Computed values

| formula | symmetry | system | method | remark | result |
|---|---|---|---|---|---|
| BiLa$_{3}$Ru | R3m, no. 160 | - | HSEsol+SOC | - | density of electronic states g(E) within roughly 0.4 eV on either side of the Fermi level 0.691 states/eV per atom |
| PtSSe | P3m1, no. 156 | at a pressure of 2 GPa | HSE06+D3(BJ) | - | density of electronic states g(E) within roughly 0.4 eV on either side of the Fermi level 0.153 states/eV per atom |
| C$_{2}$Fe$_{2}$La | Fmmm, no. 69 | - | r2SCAN | - | density of electronic states g(E) within roughly 0.4 eV on either side of the Fermi level 0.699 states/eV per atom |
| Co$_{2}$CrS$_{4}$ | P-42m, no. 111 | - | LDA | doubtful: it relaxed to a cell whose proportions differ from the given one's by over 8% | density of electronic states g(E) within roughly 0.4 eV on either side of the Fermi level 0.778 states/eV per atom; highest spin moment of any atom 0.000 Bohr magnetons |
| IrPtRu2Ni4Si4 | I4mm | - | rev-vdW-DF2 | - | density of electronic states g(E) within roughly 0.4 eV on either side of the Fermi level 0.856 states/eV per atom; degree of spin polarisation around E$_{F}$ -3.25 %; highest spin moment of any atom 0.254 Bohr magnetons |
| Hg$_{3}$Mn$_{3}$Se$_{4}$Te$_{2}$ | P3m1, no. 156 | - | HLE17 | not the ground state | density of electronic states g(E) within roughly 0.4 eV on either side of the Fermi level 0.037 states/eV per atom; degree of spin polarisation around E$_{F}$ 80.60 %; highest spin moment of any atom 4.551 Bohr magnetons |
| Zn3Y2Mn | P4/mmm, no. 123 | - | r2SCAN | - | density of electronic states g(E) within roughly 0.4 eV on either side of the Fermi level 0.617 states/eV per atom; degree of spin polarisation around E$_{F}$ -17.87 %; highest Gamma-point phonon wavenumber of the calculated cell 187.7 cm^-1; highest spin moment of any atom 4.120 Bohr magnetons |
| GaRh$_{6}$Sn$_{4}$Zn | P6/mmm, no. 191 | fixed Co$_{6}$ZnGaSn$_{4}$ cell | BLYP+SOC | - | density of electronic states g(E) within roughly 0.4 eV on either side of the Fermi level 0.563 states/eV per atom |
| WRu3AlGa | I4/mmm | - | HSE06 | - | density of electronic states g(E) within roughly 0.4 eV on either side of the Fermi level 0.342 states/eV per atom; highest Gamma-point phonon wavenumber of the calculated cell 335.2 cm^-1 |
| Mo$_{3}$S$_{4}$Te$_{4}$Ti | P3m1, no. 156 | [11-20] axis strained uniaxially by +0.5% | LDA | - | density of electronic states g(E) within roughly 0.4 eV on either side of the Fermi level 0.321 states/eV per atom |
| ordered Ga$_{2.5}$Al$_{0.5}$NSb$_{2}$ | P3m1, no. 156 | - | r2SCAN | - | density of electronic states g(E) within roughly 0.4 eV on either side of the Fermi level 0.132 states/eV per atom |
| Al$_{2}$CuNiPt | Cm, no. 8 | - | OFR2 | - | density of electronic states g(E) within roughly 0.4 eV on either side of the Fermi level 0.454 states/eV per atom |
| Ca$_{2}$CdCuGa$_{6}$ | C222, no. 21 | - | SCAN | - | density of electronic states g(E) within roughly 0.4 eV on either side of the Fermi level 0.272 states/eV per atom |
| MoVN2 | P-6 | - | vdW-DF2 | - | density of electronic states g(E) within roughly 0.4 eV on either side of the Fermi level 0.555 states/eV per atom |
| S$_{8}$TaTi$_{2}$W | P3m1, no. 156 | - | rVV10 | - | density of electronic states g(E) within roughly 0.4 eV on either side of the Fermi level 0.417 states/eV per atom; arithmetic mean of the Voigt and Reuss shear moduli 23.37 GPa; polycrystalline Young's modulus (Hill) 60.82 GPa; elastic constant C$_{11}$ 173.9 GPa; elastic constant C$_{12}$ 56.71 GPa; elastic constant C$_{13}$ 12.01 GPa |
| Sc4As3S | Cmmm | - | r2SCAN | - | density of electronic states g(E) within roughly 0.4 eV on either side of the Fermi level 0.255 states/eV per atom |
| PtCo3Ge2 | P4mm | - | HSE06 | - | density of electronic states g(E) within roughly 0.4 eV on either side of the Fermi level 0.314 states/eV per atom; degree of spin polarisation around E$_{F}$ 3.01 %; highest spin moment of any atom 2.009 Bohr magnetons |
| NZr$_{2}$ | P4$_{2}$/mnm, no. 136 | - | SG4 | - | density of electronic states g(E) within roughly 0.4 eV on either side of the Fermi level 0.516 states/eV per atom |
| HfNiSi$_{4}$ | C2/m, no. 12 | - | LDA | - | density of electronic states g(E) within roughly 0.4 eV on either side of the Fermi level 0.344 states/eV per atom |
| Ca2Rh3Co2B4 | Fmmm | - | HSE06 | - | density of electronic states g(E) within roughly 0.4 eV on either side of the Fermi level 0.235 states/eV per atom |
| Ni$_{2}$OS$_{11}$Ta$_{4}$ | Cm, no. 8 | - | r2SCAN | - | density of electronic states g(E) within roughly 0.4 eV on either side of the Fermi level 0.409 states/eV per atom; highest Gamma-point phonon wavenumber of the calculated cell 695.5 cm^-1 |
| CoRh$_{2}$Ti$_{3}$ | P4/mmm, no. 123 | - | HISS | - | density of electronic states g(E) within roughly 0.4 eV on either side of the Fermi level 0.311 states/eV per atom; highest spin moment of any atom 1.779 Bohr magnetons |
| rock salt NNb | - | - | PBEsol | - | density of electronic states g(E) within roughly 0.4 eV on either side of the Fermi level 0.444 states/eV per atom; highest Gamma-point phonon wavenumber of the calculated cell 468.3 cm^-1 |
| As$_{2}$MnRhSr | F222, no. 22 | - | LDA | - | density of electronic states g(E) within roughly 0.4 eV on either side of the Fermi level 0.637 states/eV per atom; highest spin moment of any atom 1.726 Bohr magnetons |
| As$_{4}$AuIn$_{4}$Sb | Imm2, no. 44 | - | HSE06 | - | density of electronic states g(E) within roughly 0.4 eV on either side of the Fermi level 0.311 states/eV per atom |
| BaLaTeS | C2/m | - | HSE06 | - | density of electronic states g(E) within roughly 0.4 eV on either side of the Fermi level 0.376 states/eV per atom; arithmetic mean of the Voigt and Reuss shear moduli 28.06 GPa; polycrystalline Young's modulus (Hill) 70.90 GPa; highest Gamma-point phonon wavenumber of the calculated cell 205.8 cm^-1; formation energy referenced to the R-3m phases of BaLaTe$_{2}$ and BaLaS$_{2}$ 56.95 meV per atom; Hill-averaged Poisson ratio 0.264 |
| AsIn$_{2}$N | P4/mmm, no. 123 | - | v2-sregTM | - | density of electronic states g(E) within roughly 0.4 eV on either side of the Fermi level 0.428 states/eV per atom |
| In$_{4}$IrLa$_{2}$Pd | Amm2, no. 38 | - | LDA | - | density of electronic states g(E) within roughly 0.4 eV on either side of the Fermi level 0.600 states/eV per atom |
| Cr$_{2}$V$_{3}$W$_{7}$ | Immm, no. 71 | +1.2% (100) biaxial strain | r2SCAN | - | density of electronic states g(E) within roughly 0.4 eV on either side of the Fermi level 0.505 states/eV per atom; E(ε) − E(0) 5.641 meV per atom; average in-plane normal stress (+ tensile, − compressive) 5.116 GPa |
| Hf$_{4}$Si$_{4}$TaW$_{3}$ | I-42m, no. 121 | -2.25% (001) biaxial strain | LDA | doubtful | density of electronic states g(E) within roughly 0.4 eV on either side of the Fermi level 0.454 states/eV per atom |
| CY$_{2}$ electride | - | - | LDA (VWN) | - | density of electronic states g(E) within roughly 0.4 eV on either side of the Fermi level 0.847 states/eV per atom |
| Br$_{2}$IZr | Ama2, no. 40 | - | rev-vdW-DF2 | - | density of electronic states g(E) within roughly 0.4 eV on either side of the Fermi level 0.678 states/eV per atom |